First-principles data

r2SCAN+rVV10 gives the reaction O-Al(OiPr)2* + H2O → O-Al(OH)(OiPr)* + iPrOH (co-reactant's ligand exchange; following O-H* + Al(OiPr)3 → O-Al(OiPr)2* + iPrOH; the grafted Al is bonded to one O and one OH of the surface) on low-cristobalite SiO2(101) carrying 4.9 single (Q³) SiOH groups per 100 Å² (1.63 nm² cell) a TS bond length of the new Al-O bond of 1.81 Å, a H-O distance at the transition state (a bond that the reaction forms, shorter of two) of 1.14 Å, a H-O distance at the transition state (a bond that the reaction forms, longer of two) of 1.28 Å, an interatomic O-H distance at the TS for the shorter of two bonds that break of 1.14 Å, a transition-state O-H bond length, longer of the two bonds broken of 1.31 Å and a TS bond length of the scissile Al-O bond of 1.84 Å.